Calculated properties

Within DFT-PBEsol, FrK2TaO4 [I-42m] is found to have a low-frequency dielectric constant of 10.8.
Within DFT (r2SCAN), LaLuSe3 [Pnma] is found to have a low-frequency dielectric constant of 19.5.
Within DFT (r2SCAN), zincblende beryllium sulfide [F-43m] (at 1.5 GPa) is found to have a low-frequency dielectric constant of 7.0.
Mg2In2O5 [R3m] (+3% uniaxial strain along [0001], other dimensions held) was studied in DFT (r2SCAN), where its low-frequency dielectric constant equals 12.9.
Within DFT-PBEsol, MgHfIrAl [F-43m] is found to have a low-frequency dielectric constant of 35.2.
Within DFT-PBEsol, ScNaSe2 [R3m] is found to have a low-frequency dielectric constant of 14.8.
Within DFT (r2SCAN), sodium chloride [P42/mnm] is found to have a low-frequency dielectric constant of 3.5. In experiments on NaCl (rock salt, Fm-3m), the static permittivity is 6.2 (298 K).
Within DFT (r2SCAN), ScAsO3 [R3m] is found to have a low-frequency dielectric constant of 9.3.
Within r2SCAN+D3(BJ), strontium metavanadate [C2/m] (+0.8% biaxial strain in the (010) plane) is found to have a low-frequency dielectric constant of 21.2.
MgZn3S2Se2 [Pm] was studied in DFT-PBEsol, where its low-frequency dielectric constant equals 9.2.
Within DFT (r2SCAN), Na2CsNbO4 [I-42m] (-1% biaxial strain in the (001) plane) is found to have a low-frequency dielectric constant of 6.3.
Within DFT-PBEsol, CaMgSn2O6 [R3] is found to have a low-frequency dielectric constant of 11.0.
KLi2VSe4 [I-42m] was studied in DFT (r2SCAN) (remark: doubtful), where its low-frequency dielectric constant equals 10.8.
ordered Ba0.5Ca0.5O [P63/mmc] was studied in DFT-PBEsol, where its low-frequency dielectric constant equals 19.9.
AgCd2AlSe4 [I-42m] was studied in N12 (remark: doubtful), where its low-frequency dielectric constant equals 10.6.
Ga2CS [I-42d] (-3.6% biaxial strain in the (100) plane) was studied in DFT-PBEsol, where its low-frequency dielectric constant equals 12.6.